Simulation summary

Compound	Space group	System	Functional	Remark	Result
single W adatom on Si(100)-(2×1), with one NH2 and one H on each dimer, and every NH2 on the same side of the row	-	surface reaction allowed	r2SCAN+rVV10	this method missed its lab check; an atom lies within the surface; it reacts with the surface, and a lower structure may well be missing	adatom adsorption energy vs. free atom, sign chosen so that positive means bound 4.42 eV
tausonite (SrTiO₃)	-	interstitial chromium (Crᵢ)	G0W0 from r2SCAN + r2SCAN relaxation energies	a lower state may be missing; less sure for a partly filled d or f shell; an unsure finite-size correction; the host's gap is unsure; not converged with the cell's size; not checked against measurements	(6+/5+) level relative to the valence band maximum 0.28 eV
the aqueous cleavage of the Si-F bond of SiH(SiH3)2-F (a cluster model of silicon after a halogen's etch) by OH⁻	-	3 further explicit waters, etchant at 1 mol/L, associative path	DLPNO-CCSD(T)/CBS//B3LYP-D4 plus ωB97M-V/SMD solvation	this method missed its lab check; rough, as its top isn't a saddle	Gibbs free energy barrier at 25 °C (largest rise from the reactants or any preceding minimum) 41.6 kJ mol⁻¹; log10 of the reaction rate per bond in 1/s from the Eyring equation at 25 °C with 1 M etchant 5.5
glassy Si₃N₄	-	one Kr atom, most favorable site in one cell, center to nearest glass atom 2.53 Å before insertion, shortest contact after insertion 2.70 Å for Kr–N, no thermal motion	r2SCAN+rVV10	a learned potential made the glass	Bader topological charge of Kr -0.01 e; maximum displacement magnitude among the glass matrix atoms 0.18 Å; glass strain energy 0.32 eV
bare W(110) versus amorphous Si₃N₄ with 4.3 NH₂ and 4.3 NH per nm²	-	initial uptake of methoxo(methyl)bis(methylcyclopentadienyl)hafnium after the inhibitor trimethoxy(propyl)silane (100 Pa; a full layer wherever it stays), precursor partial pressure 10 Pa	transition-state theory on rev-vdW-DF2//r2SCAN+rVV10 (no better than guessing on published processes)	this method missed its lab check on sticking probabilities; first steps on ideal surfaces, not a film's selectivity; one patch of a glass that a learned potential made; the slab has a lower form; this approach missed its lab check on selectivity	base-10 logarithm of the uptake rate on W(110) relative to Si₃N₄ at 150 °C -8.2
MgO	#225	carbon-on-oxygen substitution (C_O), charge +2, spin 1, about C2v symmetry, nucleus: O with 6 Mg at 1.92 to 2.16 Å, 3.11 Å from the atom with the most spin, mean of 2 alike	HSE	this charge is never the stable one	smallest-magnitude principal value of the ¹⁷O hyperfine tensor -1.54 MHz; oxygen-17 hyperfine interaction tensor eigenvalue with the middle absolute value -1.56 MHz; ¹⁷O HFC principal value Aii (greatest in magnitude) -7.36 MHz; A_iso^core(¹⁷O) 1.40 MHz
V_O + NH complex near the a-HfO₂/a-InGaZn₄O₇ interface	-	d_int = 0.6 Å (in a-InGaZn₄O₇, from interface #1)	HSE	one site in one model; the passivant doesn't stay bonded at the defect; this method missed its lab check	Fermi-contact term A_iso for N-14, atom of highest spin density, q = +3 34.9 MHz
AlSb	F-43m	P on Sb's site, neutral	r²SCAN	-	direction-independent on-site spring constant k of phosphorus 9.4 eV/Å²
methylated a-SiO₂ (SiOCH model) with 2.8 Si-CH₃ and 1.4 OH per nm²	-	bis(cyclopentadienyl)dihydridomolybdenum adsorbed, surface cell area 1.45 nm²	rev-vdW-DF2//r2SCAN+rVV10	not checked against measurements; one patch of a glass that a learned potential made; the slab may have a lower form	molecular adsorption energy (negative if bound) -0.80 eV
IrCl₃⁺ + F + 2e⁻ channel in electron ionization of gaseous IrFCl₃	-	-	r2SCAN-D4//ωB97X-D3(BJ)	not checked against measurements; a ground state's spin is unsure	thermochemical onset at 0 K 12.77 eV
amorphous multicomponent oxide with In, Ga and Zn cations in a mole ratio of 1:3:2	-	Zn atom (bonded to 4 O; 3.19 Å from the defect) at interstitial H (charge -1; as a hydroxyl; nearest metals Zn at 2.2 Å, Ga at 2.5 Å, Ga at 2.7 Å, In at 2.8 Å and Ga at 3.0 Å)	HSE06 on r2SCAN geometries	such values missed their lab check; a learned potential made the glass; it may ionize in a larger cell; metals trap two of the electrons, and in HSE06 such forms are almost never as stable as charge +1; includes a lasting rearrangement of the glass	⁶⁷Zn quadrupolar coupling constant C_Q 27.3 MHz
gas-phase reaction Sn(tBu)4 → Sn(tBu)3 + tBu	-	-	ωB97M(2)//PBE0-D3(BJ)	-	BDE_298 250.1 kJ mol⁻¹